We ran DFT-PBEsol on hexagonal Ru$_{3}$Zn (P-6m2) and found that its density of states within about 0.2 eV of the Fermi energy is 0.578 states/eV per atom and its mean Fermi speed is 5.016 10⁵ m/s.
When Cd4Zn3Te7 (R3m) is calculated with DFT-PBEsol, the B$_{0}$ is 44 GPa.
We ran OFR2 on tetragonal SrAgGaGe$_{2}$ (I-4m2) and found that its formation energy from the elements is -0.35 eV/atom.
When orthorhombic W$_{2}$TiMoSe$_{8}$ (Pmm2) is calculated with DFT-HSE06, the density of states within about 0.4 eV of the Fermi energy is 0.202 states/eV per atom.